Formula	Symmetry	Theory	Cell volume per atom [Å³ per atom]
tin ditelluride	Fdd2	DFT (PBEsol)	40
Cd2InN	R-3m	r2SCAN meta-GGA	19